Simulation summary

PET-OMat-S (machine-learned potential) gives TaMoAsP (space group Imm2) a ΔHf of -0.55 eV/atom. GGA-PBEsol gives MgCd2HgS4 (space group I-42m) a ΔHf of -0.70 eV/atom. r2SCAN meta-GGA gives PbMgZn2Te4 (space group P3m1) a ΔHf of -0.58 eV/atom. Experiment gives Ca2P2O7 (beta, P41) a formation enthalpy of -3338.8 kJ/mol (298 K). r2SCAN+D3(BJ)-ATM predicts that Ca2P2O7 (space group C2/m) (remark: doubtful: it includes the strain energy of another functional's geometry) has a ΔHf of -3.01 eV/atom.